First-principles data

- MoTaN (space group P4/nmm), Zr_{Ta} defect, 1-in-8 replacement: HSE06 DOS near E_F (about ±0.4 eV) 0.208 states/eV per atom
- ordered HfS0.75SeTe0.25 (space group P3m1): optPBE-vdW DOS near E_F (about ±0.4 eV) 0.208 states/eV per atom
- Cu3BiS4 (space group I-42m), neutral H interstitial, 32-atom cell: AM05 DOS near E_F (about ±0.4 eV) 0.542 states/eV per atom
- CuNiCo (space group P4mm): r2SCAN DOS near E_F (about ±0.4 eV) 0.858 states/eV per atom, spin polarization P close to the Fermi level -64.36 %, largest atomic spin magnetic moment 1.984 Bohr magnetons
- Sc5Te8 (space group C2/m), neutral Va_{Te} defect (site 2 of 3), simulation box of 26 atoms: PBEsol DOS near E_F (about ±0.4 eV) 0.137 states/eV per atom
- Pt3Ru2Cr (space group Amm2): revTPSS DOS near E_F (about ±0.4 eV) 1.092 states/eV per atom
- YZr2Zn9 (space group C2/m), Na substituting for Zr, 1 in 6: GAM DOS near E_F (about ±0.4 eV) 0.572 states/eV per atom
- NpCo2 (space group Fd-3m): BEEF-vdW DOS near E_F (about ±0.4 eV) 2.361 states/eV per atom, largest atomic spin magnetic moment 0.002 Bohr magnetons; vs measured: ordered moment = 0.5 μB (cubic Laves phase (MgCu2 type), for Np, neutron diffraction or Mössbauer)